Computed values

DD-RSH-CAM predicts that Re on Sb's site in orthorhombic Sb2Se3 (space group Pnma) (on the 4c site with 5 Se neighbours at a mean 2.84 Å) (remark: this charge state isn't settled) has a distance from the Re atom to its nearest neighbour, Se (charge +4) of 2.24 Å, a displacement of the Re atom from the lattice site (charge +4) of 0.75 Å, a distance from the Re atom to its nearest neighbour, Se (charge +3) of 2.24 Å, a displacement of the Re atom from the lattice site (charge +3) of 0.81 Å, a distance from the Re atom to its nearest neighbour, Se (charge +1) of 2.37 Å and a displacement of the Re atom from the lattice site (charge +1) of 0.41 Å.